First-principles data

Q: What does harmonic transition-state theory on optB88-vdW//rev-vdW-DF2 give for Si3H8_ad → SiH3SiHSiH3_ad + H_ad on RhSi(011) (MnP-type, Si-terminated, axes b < a < c) (remark: the same calculation in rev-vdW-DF2 missed its lab check on barriers; it probably has a faster way to split)?
A: The log10 kf(200 °C) in s⁻¹ is 8.5, the log10 kf(300 °C) in s⁻¹ is 9.7, the log10 kf(400 °C) in s⁻¹ is 10.6 and the common logarithm of the reaction probability per molecule striking the surface from the gas at 300 °C is -1.6.

Q: What does r2SCAN+rVV10 give for the reaction [C4H10O3Si]H* + Ru(EtCp)2 → [C4H10O3Si]Ru(EtCp)* + EtCpH (Ru(EtCp)2 = bis(ethylcyclopentadienyl)ruthenium) at a full inhibitor layer of butyltrihydroxysilane (bound by Si(nBu)(OH)3 + NH2* → SiC4H11O3* + NH3; 3.4 per nm²) on amorphous Si3N4 film surface with NH2 and NH site densities of 4.3 and 4.3 nm⁻², respectively (1.16 nm² periodic slab model) (remark: one patch of a glass that a learned potential made; the slab has a lower form)?
A: The atoms-in-molecules (AIM) charge of the reacting O atom at the transition state is -1.48 e, the atoms-in-molecules (AIM) charge of the reacting H atom at the transition state is 0.42 e, the atoms-in-molecules (AIM) charge of the reacting Ru atom at the transition state is 0.78 e and the atoms-in-molecules (AIM) charge of the reacting C atom at the transition state is -0.19 e.